1. NbTaCN [P3m1], uniaxial strain ∥ [0001]: -1.2%: PET-OMat-S (machine-learned potential) E_strain 3.372 meV atom⁻¹, σ (uniaxial, tension positive) -8.174 GPa